Task: estimate the optB88-vdW//rev-vdW-DF2 result for the elementary step CH3C(CH)O* + * → CH3C(C)O* + H* on Rh(111) (remark: not checked against measurements).
Answer: ΔE_rxn (species adsorbed separately) 0.10 eV

Task: estimate the RPBE//rev-vdW-DF2 result for the reaction CH3C(CH2)C(CH3)CH3* → dmbd* + H* on Ru(10-15) (dmbd: 2,3-dimethylbutadiene) (remark: not checked against measurements).
Answer: ΔE_rxn (species adsorbed separately) -0.58 eV

Task: estimate the optB88-vdW//r²SCAN+rVV10 result for the reaction [C4H10O3Si]H* + MoO2Cl2 → [C4H10O3Si]MoO2Cl* + HCl at a full inhibitor layer of butyltrihydroxysilane (bound by Si(nBu)(OH)3 + OH* → SiC4H11O3* + H2O; 3.6 per nm²) on non-crystalline Al2O3 with 7.2 surface OH groups per square nanometer (1.11 nm² surface unit cell) (remark: not checked against measurements; one patch of a glass that a learned potential made; the slab has a lower form).
Answer: E(separated products) − E(separated reactants) -0.14 eV

Task: estimate the r²SCAN+rVV10//rev-vdW-DF2 result for the reaction SiCl* → Cl* + Si* on Si-terminated ZrSi2(021) (axes c < a < b) (remark: not checked against measurements).
Answer: ΔE_rxn (species adsorbed separately) -0.43 eV

Task: estimate the HSE06-D3(BJ)//r²SCAN+rVV10 result for the reaction SiCl2(g) → SiCl2* (addition to dangling bonds; the Si atom bridges the two sites) at two neighbouring rebonded atoms at a step's foot (bare Si and bare Si) on stepped Si(001)-(2×1) with rebonded SB steps, H-terminated except at the reaction site (surface cell area 4.73 nm²) (remark: not checked against measurements).
Answer: reaction energy relative to the separated reactants -3.40 eV

Q: What does r²SCAN+rVV10//rev-vdW-DF2 give for formation of cyclo[C(CH2CH3)CH2CH2CH2CH2]* and H* from cyclo[CH(CH2CH3)CH2CH2CH2CH2]* on the Ir(211) facet (remark: not checked against measurements)?
A: The ΔE_rxn (species adsorbed separately) is -0.80 eV.

Q: What does r²SCAN+rVV10//rev-vdW-DF2 give for the reaction AlH(N(CH3)3)* → AlH* + N(CH3)3* on Al-terminated θ-CuAl2(001) (remark: this method puts whole depositions too far uphill)?
A: The ΔE_rxn (species adsorbed separately) is 0.01 eV.

Q: What does r²SCAN+rVV10 give for the reaction Hf(NMe2)4 → HfC8H24N4* (in which the surface's N-Si bond parts; Hf(NMe2)4 = tetrakis(dimethylamido)hafnium) on amorphous Si3N4 surface with 4.3 NH2 nm⁻² and 4.3 NH nm⁻² (1.16 nm² surface unit cell) (remark: not checked against measurements; its edge-sharing tetrahedra may be unusually reactive; one patch of a glass that a learned potential made; other bonds change too; the slab has a lower form)?
A: The reaction energy to the adsorbed products relative to the separated reactants (annealed surface) is -2.14 eV.

Q: What does rev-vdW-DF2 give for formation of cyclo[CH2CH2CH2CHCH]* and H* from cyclo[CH2CH2CH2CH2CH]* on the Mo(110) facet (remark: not checked against measurements)?
A: The ΔE_rxn (species adsorbed separately) is -0.63 eV.

Q: What does ωB97M-V//r²SCAN+rVV10 give for the reaction [C4H10O3P]H* + HfCp(NMe2)3 → [C4H10O3P]Hf(C5H5)(NMe2)2* + HNMe2 (HfCp(NMe2)3 = (cyclopentadienyl)tris(dimethylamido)hafnium) at a full inhibitor layer of butylphosphonic acid (bound by BuPO3H2 + OH* → PC4H10O3* + H2O; 3.3 per nm²) on amorphous HfO2 with 6.7 OH per nm² (1.19 nm² cell) (remark: not checked against measurements; one patch of a glass that a learned potential made)?
A: The ΔE_rxn (separated reactants → adsorbed products) is -1.24 eV and the E(separated products) − E(separated reactants) is -1.00 eV.

Task: estimate the r²SCAN+rVV10//rev-vdW-DF2 result for *AlH(CH3)2I + *ScI2 → *AlH(CH3)I + *Sc(CH3)I2 on the mixed Al/Sc-terminated Al3Sc(111) surface (remark: this method puts whole depositions too far uphill).
Answer: ΔE_rxn (species adsorbed separately) -0.30 eV

Task: estimate the optB88-vdW//rev-vdW-DF2 result for the bond scission of adsorbed SiClOH that gives OH* and SiCl* on Si-terminated WSi2(112) with the tetragonal crystal structure (remark: not checked against measurements).
Answer: ΔE_rxn (species adsorbed separately) -0.16 eV

Task: estimate the rev-vdW-DF2//r²SCAN+rVV10 result for the reaction Ru(tmm)(CO)3 → Ru(tmm)(CO)2* + CO (Ru(tmm)(CO)3 = tricarbonyl(trimethylenemethane)ruthenium) at a full inhibitor layer of acetic acid (bound by AcOH + OH* → C2H3O2* + H2O; 3.8 per nm²), less one molecule per cell, on disordered RuO2 adlayer on Ru(0001) with surface OH coverage of 3.8 per nm² (model of native RuOx on Ru) (1.57 nm² surface unit cell) (remark: not checked against measurements; its electronic state is in doubt; one patch of a glass that a learned potential made; the reference layer relaxed to a lower form).
Answer: E(separated products) − E(separated reactants) 1.05 eV

Q: What does rev-vdW-DF2 give for the reaction cyclo[CH(SiCl3)CHCHCHCH]* → cyclo[CH(SiCl2)CHCHCHCH]* + Cl* on Sc/Si-terminated ScSi(010) (axes c < a < b) (remark: not checked against measurements; the program warned about an electronic state)?
A: The ΔE_rxn (species adsorbed separately) is -2.35 eV.

Q: What does RPBE//rev-vdW-DF2 give for dissociation of adsorbed C2H5 into CH3CH* and H* on Si-terminated NbSi2(10-12) (remark: not checked against measurements)?
A: The ΔE_rxn (species adsorbed separately) is 0.29 eV.

Task: estimate the RPBE//r²SCAN+rVV10 result for the etch step (*O)3Si(CH3) + HCl(g) → (*O)2SiCl(CH3) + *OH (HCl breaking the Si-O back bond) on amorphous SiO2 surface bearing 4.1 Si-CH3 groups per square nanometer (Si site with initial Si-O bond lengths of 1.61, 1.64 and 1.66 Å and Si-C of 1.84 Å, cleavage of the 1.66 Å bond, 1.45 nm² surface cell) (remark: not checked against measurements; may include the release of crowding strain; one patch of a glass that a learned potential made; one site of one small amorphous model).
Answer: reaction energy from separated reactants to product -1.02 eV